formula	case	method	remark	result
interstitial hydrogen near the interface between amorphous HfO$_{2}$ and the underlying amorphous SiO$_{2}$	0.5 Å into the amorphous SiO2 from interface 2, bonded to 1 O at charge +1, bonded to 1 Si at charge -1, Fermi level at the VBM of amorphous HfO2, against H2 molecules	HISS	one site in one model; not checked against measurements	formation energy of the +1 charge state -4.11 eV; formation energy of the -1 charge state 5.18 eV
α-cristobalite SiO2(101) with 4.9 Cl per nm²	HfCl4 adsorbed, 1.63 nm² cell, gas at 10 Pa	transition-state theory on r²SCAN+rVV10	not checked against measurements	log10 of the equilibrium site occupancy (fraction of sites) by the intact molecule at 250 °C, neglecting reactions -9.9